Ca2Nb2O7 (C2/m), +2% biaxial strain in the (001) plane by r2SCAN -> unit cell dimension a 6.936 Å, lattice parameter b 9.858 Å, lattice parameter c 5.358 Å, density 3.499 g/cm³, average nearest-neighbor distance 1.943 Å, minimum distance from O to its nearest neighbors 1.835 Å [measured: unstrained Ca2Nb2O7 (P21): density 4.39 g/cm³]
Ge5Si (P21/m, #11) by PBEsol -> calculated bandgap energy 0.2 eV
U-Pt compound UPt (Cmcm, #63), +1.2% biaxial strain in the (001) plane by TM -> calculated bandgap energy 0.0 eV [measured: unstrained UPt (phase not stated): band gap 0 eV (a metal, no gap)]
Hf5MoIr4 (P4/mmm) by MS0 -> electronic DOS in a window of about ±0.2 eV centered on the Fermi energy 0.591 states/eV per atom
Ba5OSb2Te (P4/mmm, #123) by PBEsol -> electron effective mass 0.18 m_e
platinum phosphide PtP (R-3m, #166) by HSE12 -> calculated bandgap energy 0.0 eV
Cu-Co-Pt-Pd compound CuCoPtPd (Pmmm, #47) by EAM (force field) -> mean atomic volume 13 Å³/atom
titanium tungsten aluminum carbide Ti3W3Al2C4 (P3m1, #156), -1.6% uniaxial strain along [0001] by MACE-MPA-0 (machine-learned potential) -> mean atomic volume 12 Å³/atom